DFT results

Calculations on the initial uptake of dichlorobis(cyclopentadienyl)hafnium after the inhibitor (dimethylamino)trimethylsilane (100 Pa; a full layer wherever it stays) on bare Cu(111) versus amorphous HfO2 with 6.7 OH per nm² (precursor at 10 Pa) with transition-state theory on r2SCAN+rVV10 (no better than guessing on published processes) (remark: this method missed its lab check on sticking probabilities; first steps on ideal surfaces, not a film's selectivity; one patch of a glass that a learned potential made; the limits are for a further step that takes 1 s or no time; this approach missed its lab check on selectivity; uptake on Cu(111) may be too high; uptake on HfO2 is rough) yield a log10 uptake-rate ratio, Cu(111) over HfO2, at 150 °C (lower bound) of 20.8, a log10 uptake-rate ratio, Cu(111) over HfO2, at 250 °C (lower bound) of 14.5, an upper limit of log10(R_Cu(111)/R_HfO2) for uptake at 150 °C of 24.0 and an upper limit of log10(R_Cu(111)/R_HfO2) for uptake at 250 °C of 19.9.